Computed values

Q: What does r2SCAN+rVV10 shifted to the HSE06 gap give for RbSb3Se5 (space group P21/c)?
A: The n(0) is 3.12, the electronic contribution to the dielectric constant is 9.75, the index of refraction n for 589 nm light is 4.12, the static electronic birefringence is 0.360, the optical anisotropy Δn (589 nm) is 0.931 and the lowest photon energy with direct absorption coefficient α_dir ≥ 1 μm⁻¹ is 1.79 eV.

Q: What does r2SCAN+rVV10 shifted to the HSE06 gap give for C16H13N3O (space group Pc)?
A: The n(0) is 1.87, the electronic contribution to the dielectric constant is 3.48, the index of refraction n for 589 nm light is 1.94, the static electronic birefringence is 0.211, the optical anisotropy Δn (589 nm) is 0.258 and the Abbe number Vd is 15.

Task: estimate the r2SCAN+rVV10 shifted to the HSE06 gap result for Ba2CuCl6 (space group P2_1/c).
Answer: n(0) 1.78, electronic contribution to the dielectric constant 3.17, index of refraction n for 589 nm light 1.82, static electronic birefringence 0.068, optical anisotropy Δn (589 nm) 0.089 and Abbe number Vd 21

Task: estimate the r2SCAN+rVV10 shifted to the HSE06 gap result for molybdenum dibromide dioxide (space group Cc).
Answer: n(0) 2.49, electronic contribution to the dielectric constant 6.22, index of refraction n for 589 nm light 3.05, static electronic birefringence 0.607, optical anisotropy Δn (589 nm) 1.343 and lowest photon energy with direct absorption coefficient α_dir ≥ 1 μm⁻¹ 2.30 eV